Computed values

When monoclinic Ca2SrMgSi2 (space group P2_1/c, no. 14) (2 + 2 superlattice) is calculated with PET-OMat-S+D3(BJ) (machine-learned potential), the formation energy is -0.41 eV per atom.
When orthorhombic Fe4MnPtPd2 (space group Pmmm, no. 47) (1 + 1 superlattice) is calculated with DFT-PBE (remark: doubtful: it includes the strain energy of another functional's geometry), the formation energy is 0.04 eV per atom.
When trigonal CdZnS2 (space group P3m1, no. 156) is calculated with DFT-PBEsol, the formation energy is -0.70 eV per atom.
We ran DFT-PBEsol on rhombohedral NaLiTaNbO6 (space group R3, no. 146) (1 + 1 superlattice) and found that its formation energy is -2.68 eV per atom.
When SnPtS2SeTe (space group Pm) (1 + 1 superlattice) is calculated with DFT-PBEsol, the formation energy is -0.37 eV per atom.
When orthorhombic Sr2BiTaO6 (space group Amm2, no. 38) is calculated with MACE-MPA-0 (machine-learned potential), the formation energy is -2.61 eV per atom.
We ran DFT-PBE on orthorhombic Ta2Nb2C2TeS (space group Pmn2_1, no. 31) (2 + 2 superlattice) and found that its formation energy is -0.27 eV per atom.
When tetragonal Mn2NiCuBiSb (space group P-4m2, no. 115) (2 + 2 superlattice) is calculated with DFT-PBEsol, the formation energy is 0.10 eV per atom.